{"formula": "α-cristobalite SiO2(101) with 4.9 single silanols per nm²", "case": "reaction O-HfCl3* + glycol → O-HfCl2(OCH2CH2OH)* + HCl (co-reactant's ligand exchange; following O-H* + HfCl4 → O-HfCl3* + HCl; the grafted Hf is bonded to one O and one OH of the surface), 1.63 nm² cell", "xc": "rev-vdW-DF2//r2SCAN+rVV10", "remark": "r2SCAN+rVV10 missed its lab check on barriers; a lower path may exist", "activation barrier relative to the adsorbed state [eV]": 0.72, "E_TS − E(separated reactants) [eV]": -0.73, "reverse activation barrier measured from the adsorbed final state [eV]": 0.11, "overall activation energy, largest rise from any state to a later one, with desorption included [eV]": 1.04}
{"formula": "Si(100)-(2×1):H with one H per dimer atom", "case": "reaction Si-H* + Si2H6 → Si-SiH3* + SiH4, 1.18 nm² cell", "xc": "r2SCAN+rVV10", "remark": "this method missed its lab check on barriers", "activation energy from the adsorbed state [eV]": 2.17, "energy of the transition state with respect to the separated reactants [eV]": 1.83}